Calculated properties

WMo2 (space group Fmmm), +1% [010] uniaxial strain by EAM (force field) -> strain energy per atom 1.677 meV/atom, stress along the uniaxial loading direction (positive for tension) 3.415 GPa
ScInN2 (space group R-3m), +1.2% [1-100] uniaxial strain by PET-MAD-S 1.6+D3(BJ) (machine-learned potential) -> strain energy per atom 1.730 meV/atom, stress along the uniaxial loading direction (positive for tension) 3.907 GPa